Computed values

Compound, Method, Remark, Result
F-43m AlP(110) on F-43m ZnS(110), r²SCAN+rVV10, this method missed its lab check, conduction band offset ΔEc (positive if lower in ZnS) -0.23 eV
cubic Au(111) grown on rhombohedral RbLuSe₂(101̄4), r²SCAN+rVV10, -, minimum interfacial distance 2.64 Å; potential step due to the interface dipole 1.69 eV
"InGaAs (In content 18.75%)/InAs, (110) orientation, at the in-plane lattice constant of InP", HSE06 + SOC, -, conduction band offset ΔEc (positive if lower in In₀.₁₈₇₅Ga₀.₈₁₂₅As) -0.048 eV; valence band offset ΔEv (positive if lower in InAs) -0.107 eV; computed energy gap of In₀.₁₈₇₅Ga₀.₈₁₂₅As 0.530 eV; computed energy gap of InAs 0.375 eV
wurtzite-type BeO(101̄0)/Ru(0001) interface, r²SCAN+rVV10, this method failed a lab check: a work of adhesion's change between two substrates, interface separation energy 0.82 J/m²; work of adhesion (limited to the metal's work of cohesion) 0.82 J/m²; Young contact angle θY 138 °
RhO₂/diamond(100) contact, DFT (r2SCAN), -, interface energy 2.06 J/m²
cuprite-type Cu₂O(111)/Ag(001) interface, r²SCAN+rVV10, this method failed a lab check: a work of adhesion's change between two substrates, interface separation energy 1.64 J/m²; work of adhesion (limited to the metal's work of cohesion) 1.64 J/m²; Young contact angle θY 75 °
F-43m ZnTe(110) on F-43m LiZnN(110), r²SCAN+rVV10 with HSE06 band edges, -, valence band offset ΔEv (positive if lower in LiZnN) 0.70 eV; conduction band offset ΔEc (positive if lower in LiZnN) 0.84 eV
TaO₁.₅₂N₀.₆₅/monolayer WS₂ stack, dielectric-dependent PBE0, a learned potential made the glass; this method failed its lab check, computed Eg of the dielectric 3.812 eV
ZnS0.4375Se0.5625/GaAs on GaAs(110), HSE06 + SOC, this method failed a lab check: barrier for electrons, conduction band offset ΔEc (positive if lower in ZnS₀.₄₃₇₅Se₀.₅₆₂₅) -0.005 eV
rock salt-type NaCl(001)/Nb(110) interface, r²SCAN+rVV10, -, interfacial distance 2.98 Å
P3121 GeO2(10-10) on Fm-3m Al(111), r²SCAN+rVV10, an idealized interface; this method failed its lab check, inverse interfacial capacitance density at fixed ionic positions -1.5 m²/F; clamped-ion equivalent oxide thickness change ΔEOT -0.5 Å
PtTe₂/ZnO(101̄0) contact, r²SCAN with HSE06 band edges, this method failed its lab check, n-type barrier height 1.25 eV; p-type barrier height 1.25 eV